Computed values

At the PBEsol on HSE06 geometries level, Mn on Ga's site next to interstitial N in wurtzite GaN (P63mc) (charge 0, spin 5/2, about C1 symmetry, nucleus: Ga with 4 N at 1.92 to 1.96 Å, 3.13 Å from the atom with the most spin) (remark: a state with opposed spins is lower; not HSE06's ground state; the sign means little, as η is near 1) shows a ⁶⁹Ga nuclear quadrupole coupling eQV_zz/h of -6.84 MHz.